First-principles data

According to LAK, La3FeO6 (#36) (ferromagnetically ordered) (remark: doubtful: it includes the strain energy of another functional's geometry) has a formation enthalpy of -3.37 eV atom⁻¹.

At the LDA level, V6NiSi (#200) (remark: doubtful: it includes the strain energy of another functional's geometry) shows a formation enthalpy of -0.30 eV atom⁻¹.

At the r²SCAN level, RuNiF6 (#148) shows a formation enthalpy of -2.08 eV atom⁻¹.

According to r2SCAN+D3(BJ), Mo4S6TeSe (#1) has a formation enthalpy of -0.91 eV atom⁻¹.

According to LDA, titanium orthosilicate (#119) (remark: doubtful: it includes the strain energy of another functional's geometry) has a formation enthalpy of -3.23 eV atom⁻¹.

At the MACE-MPA-0 (machine-learned potential) level, Pt5InGe (P4/mmm) shows a formation enthalpy of -0.40 eV atom⁻¹.

At the GGA-PBEsol level, SnSTe (#10) (remark: doubtful: it includes the strain energy of another functional's geometry) shows a formation enthalpy of -0.22 eV atom⁻¹.

According to GGA-PBEsol, Sr2Mg2SiGe (#26) has a formation enthalpy of -0.49 eV atom⁻¹.

According to PET-OMAD-S (machine-learned potential), WZnAl2 (Pmm2) has a formation enthalpy of -0.02 eV atom⁻¹.

According to vdW-DF-cx, IrNiCuAl (#99) (remark: doubtful: it includes the strain energy of another functional's geometry) has a formation enthalpy of -0.20 eV atom⁻¹.

According to HSE06, Nb4Mn4Ni4Al3Ga (#215) has a formation enthalpy of 0.08 eV atom⁻¹.

At the r²SCAN level, Hf3NbO8 (#115) shows a formation enthalpy of -3.55 eV atom⁻¹.

According to GGA-PBEsol, Ag7Bi3 (#12) has a formation enthalpy of 0.08 eV atom⁻¹.

At the vdW-DF2 level, BaCa3Mg4Sb4H4 (#107) (remark: doubtful: it includes the strain energy of another functional's geometry) shows a formation enthalpy of -0.72 eV atom⁻¹.

At the r2SCAN+D3(BJ) level, C12H8AgN5Se3 (C2) shows a formation enthalpy of 0.15 eV atom⁻¹.

At the r²SCAN level, Mg2GeSn3O6 (Cm) shows a formation enthalpy of -1.72 eV atom⁻¹.

At the LDA level, Bi2SbTe3 (#164) (remark: doubtful: it includes the strain energy of another functional's geometry) shows a formation enthalpy of -0.15 eV atom⁻¹.

According to mBEEF, Y3Te2Se2 (#12) has a formation enthalpy of -1.83 eV atom⁻¹.

According to GGA-PBEsol, KTlIn2ICl3 (#6) has a formation enthalpy of -1.05 eV atom⁻¹.

According to r2SCAN+D3(BJ)-ATM, C14H4O12 (#2) (remark: doubtful: it includes the strain energy of another functional's geometry) has a formation enthalpy of -0.23 eV atom⁻¹.

At the r²SCAN level, W3CrMn8 (#156) shows a formation enthalpy of 0.29 eV atom⁻¹.

At the GGA-PBEsol level, CsNa2P (#59) shows a formation enthalpy of -0.29 eV atom⁻¹.

At the PET-OMAD-S (machine-learned potential) level, Pd5CdSb (#123) shows a formation enthalpy of -0.37 eV atom⁻¹.

According to r²SCAN, Mn3Fe2Pd (#156) (remark: not the ground state) has a formation enthalpy of 0.08 eV atom⁻¹.